Computed values

At the r2SCAN meta-GGA level, orthorhombic Ti3BiN in Cmcm shows a free-carrier plasma frequency of 3.12 eV, a v_F,rms of 2.83 ×10⁵ m/s, a ρ_0 × λ of 15.4 ×10⁻¹⁶ Ω m², an ω_p,min of 2.26 eV, a largest principal value of ω_p of 4.19 eV and a resistivity scaling figure of merit ρλ for the best axis of 8.67 ×10⁻¹⁶ Ω m².

According to r2SCAN meta-GGA, orthorhombic LaNiGe3 in Cmmm has a free-carrier plasma frequency of 3.74 eV, a v_F,rms of 6.08 ×10⁵ m/s, a ρ_0 × λ of 22.6 ×10⁻¹⁶ Ω m², an ω_p,min of 2.28 eV, a largest principal value of ω_p of 4.44 eV and a resistivity scaling figure of merit ρλ for the best axis of 15.8 ×10⁻¹⁶ Ω m².